First-principles data

Ir(EtCp)(chd) adsorbed on Ir(111) precovered with 5.6 NH per nm², 1.61 nm² cell, chd: 1,3-cyclohexadiene by optB88-vdW//rev-vdW-DF2 (remark: the same calculation in rev-vdW-DF2 missed its lab check on clean surfaces; the layer rearranges into a lower form than its reference; the search may have missed a lower arrangement of the layer; it binds differently on the clean surface) → change in adsorption energy relative to the clean surface (positive = weaker binding) 0.38 eV
(2×1)-reconstructed Si(100) carrying one Cl on every dimer atom, etch step (*Si)2(*SiCl)SiCl + Cl(g) → (*Si)(*SiCl)SiCl2 + *Si• (Cl• breaking the Si-Si back bond; biaxially strained by +2%), 1.23 nm² cell by r2SCAN+rVV10 (remark: the saddle may be that of another motion; without the halogen atom's spin-orbit coupling) → ΔZPE of the transition state relative to the separated reactants 0.01 eV
RhCl(CO)<sub>2</sub>* + O* → RhCl(CO)* + CO<sub>2</sub>* on Rh(100) by optB88-vdW//rev-vdW-DF2 (remark: this method puts whole depositions too far uphill) → ΔE<sub>rxn</sub> (species adsorbed separately) 0.36 eV
the gas-phase ligand exchange WO2Cl2 + SiH(CH3)3 → WH(O)2Cl + SiCl(CH3)3 by ωB97X-D3(BJ) → S(TS) − S(separated reactants) at 298 K and 1 bar on the singlet spin surface -172.0 J/(mol K), ΔZPVE from the separated reactants to the singlet TS 4.3 kJ mol⁻¹
the aqueous cleavage of the Si-C bond of Si(OSiH3)2(OH)-CH3 (a cluster model of a low-k organosilicate) by OH⁻ with N(CH3)4⁺, 3 further explicit waters, etchant at 1 mol/L, its parts already together, associative path by LC-ωPBE-D3(BJ)/SMD//B3LYP-D4 (remark: this method missed its lab check) → free energy of the pre-reaction complex with respect to the isolated reactants at 25 °C -17.0 kJ mol⁻¹, Gibbs energy of activation Δ‡G for TS1 measured from the isolated reactants (formation of the Si-O bond, 25 °C) 55.3 kJ mol⁻¹, free energy of the adduct intermediate relative to the isolated reactants at 25 °C 26.1 kJ mol⁻¹, G<sub>rel</sub>(TS2) at 25 °C (Si–C bond rupture and H transfer, separated reactants = 0) 137.1 kJ mol⁻¹, relative free energy of the product complex (PC) at 25 °C, with the sum of the isolated reactants set to zero -97.6 kJ mol⁻¹
gas-phase reaction Mo(cyclo[CH2CHCHCHCHCHCH])(CO)2 + Si(NH2)(OSiH3)3 → MoH(NHSi(OSiH3)3)(cyclo[CH2CHCHCHCHCHCH])(CO)2, second reactant: a molecular model of an amino group on oxide; surface modeled: silicon oxynitride by ωB97X-D3(BJ) (remark: a species has a lower, rearranged form; the path may end in a higher isomer of the product) → net atomic charge of Mo in the product from Hirshfeld population analysis 0.40 e
fluorite calcium difluoride, calcium monovacancy (V<sub>Ca</sub>), net spin 1 μB at charge +1 and 0 μB at charge 0 by DFT (r2SCAN) (remark: a lower electronic state was found; one vibration describes it poorly; such values missed their lab check) → effective phonon energy ħΩ in charge state +1, along the +1/0 configuration coordinate 35 meV, Huang-Rhys parameter for charge state 0, from the relaxed geometry of charge state +1 84, effective phonon energy ħΩ in charge state 0, along the +1/0 configuration coordinate 32 meV, emission FWHM at 0 K for electron capture in charge state +1 0.78 eV
rearranged form of bare monoclinic HfO2(001), recoil ejection of O from the surface, kick along the outward normal to the O atom, which has 3 O-Hf bonds to the surface and lies 1.59 Å below the highest atom, 1.06 nm² cell at 0 K by r2SCAN molecular dynamics (remark: not checked against measurements; from the kinematics of one elastic head-on hit from behind, so not a sputtering threshold) → minimum He projectile energy E<sub>min</sub> for the threshold recoil 18.7 eV, minimum Ne projectile energy E<sub>min</sub> for the threshold recoil 12.2 eV, minimum Ar projectile energy E<sub>min</sub> for the threshold recoil 14.7 eV, minimum Kr projectile energy E<sub>min</sub> for the threshold recoil 22.3 eV, minimum Xe projectile energy E<sub>min</sub> for the threshold recoil 31.0 eV, electron energy E<sub>e</sub> required to produce the threshold recoil in a head-on elastic collision 81.1 keV